Computed values

gaseous ReO3(OMe)⁺, doublet, cation of: methoxotrioxorhenium by ωB97X-D3(BJ) → highest Hirshfeld spin population of any monatomic O ligand on the central Re atom 0.87, Hirshfeld ρ_spin(OCH₃) -0.02